PBEsol run on CaZrRhAl (F-43m) finished: bulk modulus = 111 GPa
PBEsol run on AgInSSe (Cc) finished: bulk modulus = 56 GPa
PBEsol run on In2AlGaTe4 (P1) finished: bulk modulus = 23 GPa
PET-MAD-S 1.6 (machine-learned potential) run on ScAuAg (I4mm) finished: bulk modulus = 102 GPa
PBEsol run on BaRuIrGe2 (I-4m2) finished: bulk modulus = 81 GPa
PBEsol run on CaHfPt2 (P4/mmm) finished: bulk modulus = 108 GPa
r2SCAN run on ordered Hg0.2Zn0.8Te (I-4) finished: bulk modulus = 48 GPa
PET-OMAD-S (machine-learned potential) run on ZrAuAl (P63/mmc) finished: bulk modulus = 122 GPa
PET-MAD-S 1.6 (machine-learned potential) run on CuGaGe (P4/nmm) finished: bulk modulus = 88 GPa
PBEsol run on RbY2TlSe4 (P-6m2) finished: bulk modulus = 42 GPa
MACE-MPA-0 (machine-learned potential) run on LaNi2Al3 (P6/mmm) finished: bulk modulus = 97 GPa
PET-OMat-S (machine-learned potential) run on Nb5Pt (Cmmm) finished: bulk modulus = 188 GPa